At the optB88-vdW//rev-vdW-DF2 level, the heterogeneous reaction Mo(PF<sub>3</sub>)<sub>6</sub>(gas) + 2 SiCl<sub>4</sub>(gas) + 4 H<sub>2</sub>(gas) → MoSi<sub>2</sub>(solid) + 6 PF<sub>3</sub>(gas) + 8 HCl(gas) (remark: this method missed its lab check, putting depositions too far uphill) shows a ΔE<sub>rxn</sub> (electronic) of 8.29 eV, a free energy change of the reaction at 200 °C, 1 bar of each gas of 2.36 eV, a free energy change of the reaction at 300 °C, 1 bar of each gas of 1.21 eV and a free energy change of the reaction at 400 °C, 1 bar of each gas of 0.08 eV.
At the rev-vdW-DF2 level, the CHC(CF<sub>3</sub>)O adsorbate on Ir(111) shows a shortest C-Ir distance (adsorbate C, surface Ir) of 2.13 Å, a shortest O-Ir distance (adsorbate O, surface Ir) of 2.08 Å, a d_C–H of the adsorbed species of 1.10 Å, a longest intra-adsorbate C-C bond length of 1.54 Å, a d_C–O of the adsorbed species of 1.26 Å and a max. C-F bond length (adsorbate) of 1.35 Å.
At the HSE06 on r2SCAN+rVV10 geometries level, Sc-substituted wurtzite AlN (45.8% cation-site substitution) (zero pressure, single Al<sub>26</sub>Sc<sub>22</sub>N<sub>48</sub> SQS realization, uniform (no nucleation or domain walls) switching through the layered hexagonal structure) shows a calculated band gap (at the transition state) of 2.59 eV.
According to r2SCAN+rVV10, a freestanding (10-10)-oriented α-Al<sub>2</sub>O<sub>3</sub> (corundum structure, R-3c) film 13 cation layers thick (indices in the a, b, c = 4.8, 4.8, 13.0 Å setting, adsorbate-free) (remark: not checked against measurements) has a mean cation q<sub>Bader</sub> (cation layer 7 from the surface, two-face average) of 2.52 e.
According to hybrid DFT (HSE06), polar orthorhombic (Pca21) HfO2 with Y on 18.8% of the cation sites and compensating vacancies on 4.69% of the O sites (stress-free, one quasi-random Hf26Y6O61 cell) (remark: not checked against measurements; the polar phase is strongly distorted) has an ε<sub>∞</sub> (mean) of 4.24.
At the ωB97M-V//ωB97X-D3(BJ) level, the gas-phase dissociation ZrCl3(OiPr)⁺ → ZrCl2(OiPr)⁺ + Cl (remark: not checked against measurements) shows a dissociation energy D_0 of 1.91 eV.
At the scalar-relativistic r2SCAN level, a single gas-phase pair of neutral Be and Ne atoms (lowest-energy state found, classical scattering from the repulsive branch, as a function of c.m. collision energy) (remark: not checked against measurements) shows a momentum-transfer cross section at 100 eV of 1.24 Å², a momentum-transfer cross section at 300 eV of 0.607 Å², a momentum-transfer cross section at 1000 eV of 0.199 Å² and a momentum-transfer cross section at 3000 eV of 0.0627 Å².
At the CCSD(T)//ωB97X-D3(BJ) level, the gas-phase dissociative electron attachment e⁻ + PdCl2 → PdCl⁻ + Cl (remark: not checked against measurements) shows a 0 K thermochemical threshold energy of 0.11 eV.